{"formula": "hafnium oxide HfO2", "sg": "#29", "case": "oxygen interstitial (O_i), spin-polarized, total moment 0 μB at charge state +2 and 1 μB at charge state +1, not the lowest-energy structure but a metastable one at charge state +1", "xc": "DD-r2SCAN", "remark": "a lower electronic state was found; one charge is never the lowest (negative U); the carrier changes its orbital on the way; such barriers missed their lab check, and real ones can be far lower", "Eb (Marcus), electron capture, q = +2 [eV]": 0.19, "classical activation energy for hole capture at charge +1, from the CC diagram [eV]": 0.01, "Marcus activation energy for hole capture by the defect in charge state +1 [eV]": 0.04}
{"formula": "anatase (TiO2)", "case": "titanium-site chromium (Cr_Ti), total magnetic moment 1 μB for q = +3 and 2 μB for q = +2", "xc": "hybrid DFT (HSE06)", "remark": "the same atoms are lower as another defect; the spin is unsure; the carrier changes its orbital on the way; such barriers missed their lab check, and real ones can be far lower", "Eb (Marcus), electron capture, q = +3 [eV]": 0.83}
{"formula": "wurtzite GaN", "sg": "#186", "case": "tin–manganese defect pair (Sn_Ga–Mn_Ga), total magnetic moment 3 μB for q = +2 and 4 μB for q = +1", "xc": "hybrid DFT (HSE06)", "remark": "the pair isn't bound at some charges; such barriers missed their lab check, and real ones can be far lower", "Eb (Marcus), electron capture, q = +2 [eV]": 1.72, "classical activation energy for hole capture at charge +1, from the CC diagram [eV]": 0.01, "Marcus activation energy for hole capture by the defect in charge state +1 [eV]": 0.02}
{"formula": "cubic BN", "case": "vacant nitrogen site (Va_N), total magnetic moment 0 μB for q = +1 and 1 μB for q = 0", "xc": "HISS", "remark": "such barriers missed their lab check, and real ones can be far lower", "Eb (Marcus), electron capture, q = +1 [eV]": 0.06}